Simulation summary

DFT-r2SCAN run on orthorhombic CoMgP (Pnma) finished: states at the Fermi level = 0.42 per eV per atom
DFT-r2SCAN run on hexagonal Ag6Pd3La2 (P-62m) finished: resistivity times mean free path along worst axis = 24.4 ×10⁻¹⁶ Ω m²
DFT-r2SCAN run on Ti6Sn2Si (P-62m) finished: electrons per atom (filled shells, Si 3p) = 3.2, band centre from the Fermi level (filled shells, Si 3p) = -3.05 eV
DFT-r2SCAN run on orthorhombic Zn4Au4La3 (Immm) finished: states at the Fermi level per eV per atom of its element (La 5d) = 1.29, states at the Fermi level per eV per atom of its element (La 4f) = 0.15, states at the Fermi level per eV per atom of its element (Au 5d) = 0.059, states at the Fermi level per eV per atom of its element (Zn 3d) = 0.009
DFT-r2SCAN run on Ca3Ag7Zn4 (C2/m) finished: electrons per atom (filled shells, Ag 4d) = 9.9, band centre from the Fermi level (filled shells, Ag 4d) = -5.09 eV, electrons per atom (filled shells, Zn 3d) = 10, band centre from the Fermi level (filled shells, Zn 3d) = -7.55 eV
r2SCAN+rVV10 run on rhombohedral Y3Na4SbTe8 (R-3m) finished: energy above hull = 3 meV/atom, cohesive energy = 3.84 eV/atom, density = 5.00 g/cm³, formation energy with spin-orbit coupling = -1.303 eV/atom
DFT-r2SCAN run on Mg8Ni2In3 (Cmmm) finished: nearest neighbours (Mg–Ni) = 2.57 Å, nearest neighbours (Mg–Mg) = 2.73 Å, nearest neighbours (Mg–In) = 2.91 Å
r2SCAN+rVV10 run on tetragonal Bi5NiBa2 (I4mm) finished: states at the Fermi level = 0.46 per eV per atom
DFT-r2SCAN run on Ca3Ni2Ga9 (Immm) finished: width of hyperbolic range = 0.00 eV, mean interband ε2 from 800 to 2500 nm = 43
DFT-r2SCAN run on hexagonal InCo (P6/mmm) finished: nearest neighbours (Co–Co) = 2.60 Å, nearest neighbours (Co–In) = 2.60 Å
r2SCAN+rVV10 shifted to the HSE06 gap run on monoclinic C2H8N10 (P2_1/c) finished: onset of direct absorption at 1 per μm = 5.75 eV, calculated onset above band gap = 0.23 eV, onset of direct absorption at 10 per μm = 5.81 eV, direct absorption at 589 nm = 0.00 per μm, efficiency of an ideal solar cell 0.5 μm thick by direct absorption = 0.0 %
DFT-r2SCAN run on tetragonal Pt2RhTa (I4/mmm) finished: calculated band gap with spin-orbit coupling = 0.00 eV
DFT-r2SCAN run on monoclinic Zn2Pt5Ba5 (C2/m) finished: unscreened plasma energy of free electrons = 2.13 eV, least unscreened plasma energy over polarisations = 1.63 eV, lowest plasmon = 22.19 eV, sunlight absorbed by an opaque piece = 54 %, daylight through a 10 nm film = 37 %, width of hyperbolic range = 0.00 eV
DFT-r2SCAN run on monoclinic Au9Pd3Sr (C2/m) finished: reflectance (450 nm) = 49 %, reflectance (550 nm) = 52 %, reflectance (633 nm) = 56 %, reflectance (650 nm) = 57 %
DFT-r2SCAN run on tetragonal Ga2PdV (P4/mmm) finished: permittivity at 633 nm (ε1) = 5.0, permittivity at 633 nm (ε2) = 27
r2SCAN+U run on monoclinic Na2NiV2O4F6·2H2O (P2_1/c) finished: mean Bader basin volume (Na) = 8.1 Å³, mean Bader basin volume (Ni) = 8.7 Å³, mean Bader basin volume (V) = 6.4 Å³, mean Bader basin volume (O) = 15.0 Å³, mean Bader basin volume (H) = 1.8 Å³, mean Bader basin volume (F) = 13.9 Å³
DFT-r2SCAN run on orthorhombic ZrHfSi (Fmmm) (remark: metallic, and in good metals electrons carry most of the heat) finished: bulk over shear modulus = 1.36, longitudinal sound speed = 5.64 km/s, transverse sound speed = 3.44 km/s, mean sound speed = 3.80 km/s, Debye temperature = 424 K, minimum lattice thermal conductivity = 0.98 W/(m K)
DFT-r2SCAN run on trigonal MoYb2Ba3O9 (P-3m1) finished: volume = 15 Å³ per atom
DFT-r2SCAN run on orthorhombic Ga3In2Sr3 (Cmcm) finished: mean interband ε2 from 800 to 2500 nm = 23
DFT-r2SCAN run on tetragonal Sr2Pt4Ge3Bi (P-4m2) finished: states at the Fermi level per eV per atom of its element (Sr 4d) = 0.37, states at the Fermi level per eV per atom of its element (Pt 5d) = 0.32, states at the Fermi level per eV per atom of its element (Ge 4s) = 0.063, states at the Fermi level per eV per atom of its element (Ge 4p) = 0.49, states at the Fermi level per eV per atom of its element (Bi 6s) = 0.061, states at the Fermi level per eV per atom of its element (Bi 6p) = 0.32
DFT-r2SCAN run on rhombohedral Sn2AuPd3Sb6 (R-3) finished: elastic constant (C11) = 110 GPa, elastic constant (C12) = 77.6 GPa, elastic constant (C13) = 73.0 GPa, elastic constant (C33) = 123 GPa, elastic constant (C44) = 23.8 GPa, elastic constant (C14) = 3.6 GPa
DFT-r2SCAN run on tetragonal CoMgSb (P4/nmm) finished: states at the Fermi level per eV per atom of its element (Co 3d) = 0.75, states at the Fermi level per eV per atom of its element (Sb 5s) = 0.020, states at the Fermi level per eV per atom of its element (Sb 5p) = 0.36
DFT-r2SCAN run on tetragonal ZnMgCuF6 (P4_2nm) finished: electron density of states mass = 27 m_e, effective density of conduction states at 300 K = 3.4e+21 per cm³, distance to the next conduction band of its spin = 0.00 eV, hole density of states mass = 42 m_e, effective density of valence states at 300 K = 6.8e+21 per cm³, distance to the next valence band of its spin = 0.00 eV
r2SCAN+U run on monoclinic CuAs2O6 (C2/m) finished: largest spin moment within a sphere = 0.78 μB